When a C atom (in C12H34N4Zr; bonded to 2 H, N and C; one of 4 alike) of reacted Zr(NEtMe)4 (turned into C12H34N4Zr (with H2 from the slab, on O)) on silanol-terminated SiO2 (α-cristobalite, (101) face) with 4.9 single ≡Si–OH sites per nm² (adsorbed at a surface density of 0.61 × 10¹⁴ per cm²) is calculated with PBEsol ΔSCF on r²SCAN+rVV10 geometries (remark: its lab check passed, but had no case like this; other products may be lower), the C 1s XPS binding energy referred to the vacuum level of the surface before adsorption and calibrated to a single measured peak is 291.72 eV.